{"formula": "CaYIrRh3", "sg": "No. 160", "case": "+3.6% [0001]/[1-100] shear strain", "xc": "r2SCAN", "remark": "without LO-TO splitting", "highest phonon wavenumber at q = 0 (without LO–TO splitting) [cm⁻¹]": 257}
{"formula": "BaAgO2", "sg": "No. 123", "xc": "HSEsol", "calculated band gap Eg [eV]": 0.00}